Fr2PaOCl5 (No. 107); r²SCAN+rVV10 shifted to the HSE06 gap; index of refraction at 589 nm for light polarized perpendicular to the c-axis 1.73; n_c(589 nm) 1.74
Sr(H2SO4)(HSO4)2 (No. 2); r²SCAN+rVV10 shifted to the HSE06 gap; n (E ∥ b, λ = 589 nm) 1.54; refractive index n for 589 nm light polarised at 21° to the c axis 1.56; index of refraction at 25° to the a-axis for a wavelength of 589 nm 1.59
TlPuCl6 (No. 148); r²SCAN+rVV10 shifted to the HSE06 gap; index of refraction at 589 nm for light polarized perpendicular to the c-axis 2.06; n_c(589 nm) 2.13
ordered Rb2Mg0.5Cd0.5Sn (No. 12); r²SCAN shifted to the HSE06 gap; index of refraction at 16° to the a-axis for a wavelength of 589 nm 3.70; n (E ∥ b, λ = 589 nm) 2.50; refractive index n for 589 nm light polarised at 16° to the c axis 4.02
Rb2AcNpTe4 (P2/m); r²SCAN+rVV10 shifted to the HSE06 gap; n (λ = 589 nm, E nearly ⊥ ab) 2.43; n (E ∥ b, λ = 589 nm) 2.68; index of refraction at 3° to the a-axis for a wavelength of 589 nm 2.78
Ag2PbTiF8 (No. 10); r²SCAN shifted to the HSE06 gap; index of refraction at 39° to the a-axis for a wavelength of 589 nm 1.73; n (E ∥ b, λ = 589 nm) 1.77; refractive index n for 589 nm light polarised at 45° to the c axis 1.81
La2TiPdAs2O2 (No. 115); r²SCAN shifted to the HSE06 gap; index of refraction at 589 nm for light polarized perpendicular to the c-axis 3.09; n_c(589 nm) 2.90
KCuPuS3 (No. 63); r²SCAN shifted to the HSE06 gap; refractive index at 589 nm for light polarized along a 3.76; n (E ∥ b, λ = 589 nm) 2.39; n_c(589 nm) 3.71
Ba6Bi3P (P21/c); r²SCAN shifted to the HSE06 gap + spin-orbit coupling; n (E ∥ b, λ = 589 nm) 3.22; index of refraction at 6° to the a-axis for a wavelength of 589 nm 3.20; n (λ = 589 nm, E nearly ⊥ ab) 3.40
NaBiMn2Cl8 (P2/m); r²SCAN+U+rVV10 shifted to the HSE06 gap; index of refraction at 43° to the a-axis for a wavelength of 589 nm 1.99; n (E ∥ b, λ = 589 nm) 2.01; refractive index n for 589 nm light polarised at 44° to the c axis 2.02
KCaPrBr6 (No. 163); r²SCAN+rVV10 shifted to the HSE06 gap; index of refraction at 589 nm for light polarized perpendicular to the c-axis 1.79; n_c(589 nm) 1.77
KCuScCl6 (No. 5); r²SCAN+rVV10 shifted to the HSE06 gap; refractive index n for 589 nm light polarised at 41° to the c axis 1.69; index of refraction at 46° to the a-axis for a wavelength of 589 nm 1.80; n (E ∥ b, λ = 589 nm) 1.83
Fr2K4Fe2O5 (No. 12); r²SCAN+U shifted to the HSE06 gap; n (E ∥ b, λ = 589 nm) 1.89; index of refraction at 44° to the a-axis for a wavelength of 589 nm 1.91; refractive index n for 589 nm light polarised at 43° to the c axis 1.96
ameghinite (NaB3O3(OH)4); r²SCAN shifted to the HSE06 gap; refractive index along c* at a wavelength of 589 nm 1.45; refractive index at 589 nm for light polarized along a 1.54; n (E ∥ b, λ = 589 nm) 1.54; vs experiment: refractive index 1.528 (ameghinite, single crystal, at 589 nm, middle principal value)
BN2S2OF7 (P21/m); r²SCAN+rVV10 shifted to the HSE06 gap; n (E ∥ b, λ = 589 nm) 1.45; refractive index n for 589 nm light polarised at 13° to the c axis 1.53; index of refraction at 32° to the a-axis for a wavelength of 589 nm 1.59
AcGaNpO6 (No. 149); r²SCAN shifted to the HSE06 gap; index of refraction at 589 nm for light polarized perpendicular to the c-axis 2.09; n_c(589 nm) 2.01
Tl3GdBr6 (C2); r²SCAN+rVV10 shifted to the HSE06 gap; n (λ = 589 nm, E nearly ⊥ ab) 1.95; index of refraction at 8° to the a-axis for a wavelength of 589 nm 2.02; n (E ∥ b, λ = 589 nm) 2.03
RuAsSe (P21/c); r²SCAN shifted to the HSE06 gap; n (E ∥ b, λ = 589 nm) 4.42; refractive index n for 589 nm light polarised at 38° to the c axis 4.57; index of refraction at 16° to the a-axis for a wavelength of 589 nm 5.12
CsCuZnS2 (No. 67); r²SCAN+rVV10 shifted to the HSE06 gap; refractive index at 589 nm for light polarized along a 2.30; n (E ∥ b, λ = 589 nm) 2.17; n_c(589 nm) 2.28
Ba2SrPbSe4 (No. 10); r²SCAN+rVV10 shifted to the HSE06 gap; index of refraction at 9° to the a-axis for a wavelength of 589 nm 2.65; n (λ = 589 nm, E nearly ⊥ ab) 2.67; n (E ∥ b, λ = 589 nm) 2.70
CsNiF3 (R-3m); r²SCAN+U shifted to the HSE06 gap; index of refraction at 589 nm for light polarized perpendicular to the c-axis 1.57; n_c(589 nm) 1.59; vs experiment: CsNiF3 (P63/mmc): refractive index 1.5102 (at 589 nm, greatest principal value)
ZnFeI4 (No. 82); r²SCAN+U+rVV10 shifted to the HSE06 gap; index of refraction at 589 nm for light polarized perpendicular to the c-axis 2.15; n_c(589 nm) 2.14
Na4PbSi2Se6 (No. 5); r²SCAN shifted to the HSE06 gap + spin-orbit coupling; refractive index along c* at a wavelength of 589 nm 2.58; n (E ∥ b, λ = 589 nm) 2.76; refractive index at 589 nm for light polarized along a 2.77
C12H12Cl4N2O2U (P-1); r²SCAN+rVV10 shifted to the HSE06 gap; refractive index n for 589 nm light polarised at 38° to the c axis 1.68; principal refractive index at 589 nm (32° from b) 1.94; index of refraction at 32° to the a-axis for a wavelength of 589 nm 2.34